At the HSE06 hybrid DFT level, Al2SnTe [I-42d] shows a calculated band gap of 1.65 eV.